First-principles data

| Compound | Space group | Case | Theory | Remark | Result |
|---|---|---|---|---|---|
| wurtzite GaN | P63mc | Be on Ga's site next to Mn on Ga's site, in its lowest form at each charge | DD-r2SCAN | not checked against measurements | minimum eigenvalue of the elastic dipole tensor P(q = -1), electron chemical potential at the VBM (positive for a defect that expands the host) -8.8 eV; intermediate principal double-force moment of the defect (elastic dipole, positive = expansive), charge -1, Fermi level at the top of the valence band -6.1 eV; highest elastic dipole principal value for the defect with charge -1, Fermi level at the top of the valence band (expansion positive) -4.6 eV |
| diamond cubic Si | - | zinc–indium defect pair (Zn_Si–In_Si), lowest-energy configuration for each charge state | HSE06 | - | lowest eigenvalue of the elastic dipole tensor in charge state 0 (positive for lattice expansion) 0.2 eV; median of the three elastic dipole tensor eigenvalues for the defect with charge 0 (positive when the crystal tends to expand) 9.9 eV; maximum eigenvalue of the elastic dipole tensor P_ij for q = 0 (positive = expansive) 16.3 eV |
| α-quartz SiO2 | P3221 | Mg on Si's site next to interstitial Cu, in its lowest form at each charge | r2SCAN | not checked against measurements | minimum eigenvalue of the elastic dipole tensor P(q = -1), electron chemical potential at the VBM (positive for a defect that expands the host) 3.5 eV; intermediate principal double-force moment of the defect (elastic dipole, positive = expansive), charge -1, Fermi level at the top of the valence band 4.1 eV; highest elastic dipole principal value for the defect with charge -1, Fermi level at the top of the valence band (expansion positive) 12.2 eV |
| θ-Al2O3 | C2/m | gold at an interstitial site, in the lowest-energy configuration along its migration path | HSE06 | a rival form or path lies close; not checked against measurements | minimum eigenvalue of the elastic dipole tensor P(q = +1), electron chemical potential at the VBM (positive for a defect that expands the host) 17.9 eV; intermediate principal double-force moment of the defect (elastic dipole, positive = expansive), charge +1, Fermi level at the top of the valence band 24.8 eV; highest elastic dipole principal value for the defect with charge +1, Fermi level at the top of the valence band (expansion positive) 32.1 eV |